With transition-state theory on PBEsol with r2SCAN+rVV10's prefactor, we obtain for the isolated Sn adatom on Ir(111) at an A step (square microfacet) (remark: the same calculation in r2SCAN+rVV10 missed its lab check on barriers; only a scale, as the barrier is under 3 kT) a per-path rate constant for interlayer hopping down the step at 250 °C of 7.7e+10 s⁻¹ and a per-path rate constant for interlayer hopping down the step at 400 °C of 1.5e+11 s⁻¹.
Calculations on an In atom (bonded to 5 O; 2.65 Å from the defect) at an O vacancy with one H 2.8 Å away (charge -1; as H on metal; the missing O was bonded to 2 Ga and 2 Zn; the metals nearest to the vacant site are Ga at 1.5 Å, Ga at 1.6 Å, Zn at 2.5 Å, Zn at 2.8 Å and Ga at 3.6 Å) in amorphous InGaZnO$_{4}$ with a low mass density of 5.24 g cm⁻³ with r²SCAN (remark: not checked against measurements; a learned potential made the glass; metals trap two of the electrons, and in HSE06 such forms are almost never as stable as charge +1; without the cell's charged background, about 0.2 eV higher per unit of positive charge; with the core hole its sign may differ) yield a ΔE$_{B}$(In 1s, initial state) with respect to the pristine-film In average of 0.05 eV and an In 1s binding energy shift without final-state effects, relative to the same atom in the absence of the defect of -0.05 eV.